DFT results

Li2Mn3Si2O8 (space group P1) (element: Mn) was studied in PBEsol+U+V, where its average Hubbard interaction ⟨U⟩ by the linear-response (LR) method equals 6.56 eV, its average metal–ligand intersite Hubbard V from linear response equals 1.05 eV and its d character of the VBM (PBEsol+U+V) equals 23 %.
Within PBEsol+U+V, ScV2O6 (space group Cm) (element: V) is found to have an average Hubbard interaction ⟨U⟩ by the linear-response (LR) method of 6.53 eV, an average metal–ligand intersite Hubbard V from linear response of 1.37 eV and a d character of the VBM (PBEsol+U+V) of 45 %.